First-principles data

Q: What does transition-state theory on HSE06-D3(BJ)//r²SCAN+rVV10 give for bis(ethylcyclopentadienyl)ruthenium adsorbed on a-Al₂O₃ with a surface OH coverage of 7.2 per nm² (1.11 nm² cell) (remark: not checked against measurements; includes a surface proton's move; one patch of a glass that a learned potential made; the slab has a lower form)?
A: The Arrhenius activation energy of molecular desorption (250 °C) is 1.16 eV, the log10 of the rate constant of molecular desorption in s⁻¹ (150 °C) is 3.9, the log10 of the rate constant of molecular desorption in s⁻¹ (250 °C) is 6.6, the log10 of the rate constant of molecular desorption in s⁻¹ (350 °C) is 8.4 and the log10 of the rate constant of molecular desorption in s⁻¹ (450 °C) is 9.6.

Task: estimate the transition-state theory on r²SCAN+rVV10 result for (cyclopentadienyl)tris(dimethylamido)hafnium adsorbed on a full inhibitor layer of trichloro(propyl)silane (bound by Si(nPr)Cl3 → SiC3H7Cl* + 2 Cl*; 1.3 per nm²), less one molecule per cell, on Ru(0001) (clean surface) (1.57 nm² cell) (remark: not checked against measurements; the inhibitors move aside, over an unknown barrier; with estimated vibrations).
Answer: Arrhenius activation energy of molecular desorption (250 °C) 3.85 eV, log10 of the prefactor of molecular desorption in s⁻¹ (250 °C) 23.9, log10 of the rate constant of molecular desorption in s⁻¹ (150 °C) -22.0, log10 of the rate constant of molecular desorption in s⁻¹ (250 °C) -13.2 and log10 of the rate constant of molecular desorption in s⁻¹ (350 °C) -7.3

Task: estimate the transition-state theory on r²SCAN+rVV10 result for MoF6 adsorbed on amorphous WO3 with 4.1 OH per nm² (a model of tungsten's native oxide) (1.46 nm² cell) (remark: not checked against measurements; one patch of a glass that a learned potential made).
Answer: Arrhenius activation energy of molecular desorption (250 °C) 0.41 eV, log10 of the prefactor of molecular desorption in s⁻¹ (250 °C) 15.2, log10 of the rate constant of molecular desorption in s⁻¹ (150 °C) 10.3, log10 of the rate constant of molecular desorption in s⁻¹ (250 °C) 11.3, log10 of the rate constant of molecular desorption in s⁻¹ (350 °C) 11.9 and log10 of the rate constant of molecular desorption in s⁻¹ (450 °C) 12.3

Q: What does transition-state theory on ωB97M-V//r²SCAN+rVV10 give for benzotriazole adsorbed on a-HfO₂ with a surface OH coverage of 6.7 per nm² (1.19 nm² cell) (remark: not checked against measurements; one patch of a glass that a learned potential made)?
A: The Arrhenius activation energy of molecular desorption (250 °C) is 1.51 eV, the log10 of the rate constant of molecular desorption in s⁻¹ (150 °C) is 0.5, the log10 of the rate constant of molecular desorption in s⁻¹ (250 °C) is 3.9, the log10 of the rate constant of molecular desorption in s⁻¹ (350 °C) is 6.2 and the log10 of the rate constant of molecular desorption in s⁻¹ (450 °C) is 7.9.

Q: What does transition-state theory on r²SCAN+rVV10 give for MoCl5 adsorbed on a full inhibitor layer of pyridine (bound by pyridine → C5H4N* + ½ H2; 4.7 per nm²) on bare W(110) (1.48 nm² cell) (remark: not checked against measurements; each molecule is taken to wait as the bound ion; the adsorbed precursor is ionized, so this holds only at about one per cell; with estimated vibrations)?
A: The Arrhenius activation energy of molecular desorption (400 °C) is 2.13 eV, the log10 of the prefactor of molecular desorption in s⁻¹ (400 °C) is 16.8, the log10 of the rate constant of molecular desorption in s⁻¹ (250 °C) is -3.7, the log10 of the rate constant of molecular desorption in s⁻¹ (400 °C) is 0.9 and the log10 of the rate constant of molecular desorption in s⁻¹ (550 °C) is 3.8.

Task: estimate the transition-state theory on ωB97M-V//r²SCAN+rVV10 result for phenol adsorbed on methylated amorphous SiO₂ with 2.8 × 10¹⁴ Si-CH₃/cm² and 1.4 × 10¹⁴ OH/cm² (SiOCH model) (1.45 nm² cell) (remark: not checked against measurements; one patch of a glass that a learned potential made; the slab may have a lower form).
Answer: Arrhenius activation energy of molecular desorption (250 °C) 0.78 eV, log10 of the rate constant of molecular desorption in s⁻¹ (150 °C) 8.2, log10 of the rate constant of molecular desorption in s⁻¹ (250 °C) 10.0, log10 of the rate constant of molecular desorption in s⁻¹ (350 °C) 11.2 and log10 of the rate constant of molecular desorption in s⁻¹ (450 °C) 12.0

Q: What does transition-state theory on rev-vdW-DF2//r²SCAN+rVV10 give for tetrakis(dimethylamido)hafnium adsorbed on a-InGaZnO₄ with a surface OH coverage of 6.9 per nm² (1.16 nm² cell) (remark: not checked against measurements; a lower, reacted state exists; one patch of a glass that a learned potential made; the slab has a lower form)?
A: The Arrhenius activation energy of molecular desorption (250 °C) is 2.28 eV, the log10 of the rate constant of molecular desorption in s⁻¹ (150 °C) is -4.2, the log10 of the rate constant of molecular desorption in s⁻¹ (250 °C) is 1.0, the log10 of the rate constant of molecular desorption in s⁻¹ (350 °C) is 4.5 and the log10 of the rate constant of molecular desorption in s⁻¹ (450 °C) is 7.0.

Q: What does transition-state theory on r²SCAN+rVV10 give for aniline adsorbed on bare C54 TiSi₂(001) surface (1.57 nm² cell) (remark: not checked against measurements; includes a rearrangement of the surface; the slab has a lower form)?
A: The Arrhenius activation energy of molecular desorption (250 °C) is 1.64 eV, the log10 of the prefactor of molecular desorption in s⁻¹ (250 °C) is 17.8, the log10 of the rate constant of molecular desorption in s⁻¹ (150 °C) is -1.8, the log10 of the rate constant of molecular desorption in s⁻¹ (250 °C) is 2.0, the log10 of the rate constant of molecular desorption in s⁻¹ (350 °C) is 4.5 and the log10 of the rate constant of molecular desorption in s⁻¹ (450 °C) is 6.3.